[r²SCAN] amorphous InGaZnO4 of low density (5.24 g/cm³), Zn atom (neighbours O at 1.91, 1.98 and 2.06 Å; nearest metal Ga at 2.83 Å; 2.35 Å from the defect) at an O vacancy holding one H (charge 0; as H on metal; the missing O was bonded to 2 In and 2 Zn; nearest metals In at 2.1 Å, Zn at 2.4 Å, In at 2.4 Å, Zn at 2.6 Å and Ga at 4.1 Å) (remark: a learned potential made the glass; this form is never the stable one in HSE06): integrated s spin density within the atom's PAW sphere = 0.015 electrons, p contribution to the atom's net spin in its projector augmented-wave (PAW) sphere = 0.023 electrons, d-orbital spin population in the atom's PAW sphere = 0.016 electrons
[HSE06 on r²SCAN geometries] amorphous In-Ga-Zn-O (In:Ga:Zn = 5:1:3), In atom (neighbours O at 2.08, 2.09, 2.15 and 2.32 Å; nearest metal Zn at 3.01 Å; 2.03 Å from the defect) with the most spin in its sphere at an O vacancy (charge +1; the missing O was bonded to 4 In; nearest metals In at 2.0 Å, In at 2.4 Å, In at 2.6 Å, In at 2.6 Å and Zn at 3.3 Å) (remark: a learned potential made the glass; it may ionize in a larger cell): integrated s spin density within the atom's PAW sphere = 0.138 electrons, p contribution to the atom's net spin in its projector augmented-wave (PAW) sphere = 0.072 electrons, d-orbital spin population in the atom's PAW sphere = 0.008 electrons